Calculated properties

Crystal & Symmetry & Case & Functional & Remark & Lowest eigenvalue of the saddle-point elastic dipole tensor relative to the orientation-averaged ground state (positive for lattice expansion) [eV] & Middle eigenvalue of ΔP = P_saddle − ⟨P_ground state⟩, with ⟨ ⟩ the average over orientations (positive for lattice expansion) [eV] & Maximum eigenvalue of the elastic dipole difference P_saddle − ⟨Pgs⟩, with ⟨ ⟩ the average over orientations (positive = expansive) [eV] \\
\hline
N2OSi2 & Cmc21, orthorhombic & Cl_i diffusion, path: the lowest for long-range travel along one line, charge -1 & DD-r²SCAN & not checked against measurements & -5.4 & 3.5 & 6.4 \\